Relaxed structures from a DFT study of the aqueous cleavage of the Si-O bond of SiF3-OSiH3 (a cluster model of SiO2) by H2F3⁻; 3 further explicit waters

They can include metastable forms and fragments. Learned potentials proposed many of the starting structures.

An intermediate (6 F, 11 H, 4 O and 2 Si atoms, charge -1, singlet), relaxed in B3LYP-D4 in a continuum of water:
23
pbc="F F F"
F 0.148 -0.11 1.932
Si 0.856 1.305 1.298
F 1.815 1.535 2.648
F 2.056 0.344 0.551
O -0.205 1.022 -0.249
Si 0.038 1.747 -1.759
F -0.408 2.214 1.934
F 1.469 2.658 0.491
F -2.263 -2.607 -0.066
O -2.54 0.069 0.008
O 1.652 -1.685 -1.205
O -0.024 -2.512 0.723
H -0.883 1.033 -2.671
H 1.439 1.544 -2.167
H -0.312 3.181 -1.713
H 0.592 -2.349 -0.043
H -2.526 -0.917 -0.015
H -2.922 0.304 0.868
H -1.142 0.604 -0.093
H 2.466 -2.194 -1.345
H 1.916 -0.921 -0.649
H 0.037 -1.679 1.246
H -1.258 -2.588 0.276

An intermediate (6 F, 11 H, 4 O and 2 Si atoms, charge -1, singlet), relaxed in B3LYP-D4 in a continuum of water:
23
pbc="F F F"
F 0.593 -0.549 -2.732
Si 0.16 0.69 -1.693
F -1.299 -0.108 -1.266
F 1.547 1.597 -2.04
O 0.924 -0.001 -0.296
Si 2.358 0.376 0.419
F -0.687 1.535 -2.882
F -1.192 -2.623 2.022
F -1.035 1.582 1.96
O -0.392 2.16 -0.529
O 0.32 -2.553 0.166
O -2.28 -0.29 1.214
H 3.52 0.071 -0.453
H 2.417 1.802 0.822
H 2.457 -0.466 1.637
H -1.954 -1.133 1.606
H -0.534 -2.619 1.217
H -0.6 1.962 0.423
H -1.131 2.685 -0.88
H -0.096 -2.926 -0.628
H 0.5 -1.591 -0.045
H -1.602 0.718 1.688
H -1.995 -0.317 0.269

An intermediate (6 F, 11 H, 4 O and 2 Si atoms, charge -1, singlet), relaxed in B3LYP-D4 in a continuum of water:
23
pbc="F F F"
F 0.632 -0.638 -2.651
Si 0.061 0.667 -1.758
F -1.312 -0.228 -1.312
F 1.498 1.526 -2.006
O 0.92 -0.096 -0.243
Si 2.296 0.505 0.537
F -0.686 1.346 -3.093
F -1.514 -2.366 2.166
F -1.061 1.802 1.593
O -0.52 1.98 -0.692
O 0.463 -2.524 0.333
O -2.426 -0.414 1.147
H 3.503 0.267 -0.283
H 2.102 1.941 0.801
H 2.384 -0.258 1.8
H -1.924 -1.496 1.743
H -0.247 -2.571 1.014
H -0.074 2.825 -0.846
H -0.788 1.884 0.528
H 0.126 -3.023 -0.428
H 0.683 -1.084 -0.04
H -1.974 0.401 1.483
H -2.139 -0.445 0.207
